Calculated properties

CpRh(CO)2/purge/O3/purge/H2/purge sequence for thermal ALD of Rh on Rh(211), doses: 10 Pa for 2 s then 100 Pa for 10 s then 100 Pa for 10 s, with 5 s purges / a mean-field microkinetic model on RPBE//rev-vdW-DF2 (worse than guessing on published processes) (remark: this model missed its lab check; every site acts as a step edge in the model; the precursor already loosens a ligand as it lands; the model has no sink for the precursor's carbon, so any that stays limits growth; saturation is unsure, as dense layers rebuild the surface; self-limited growth) / net Rh loading per cycle at T = 200 °C 4.5 atoms/nm² / net Rh loading per cycle at T = 300 °C 3.5 atoms/nm²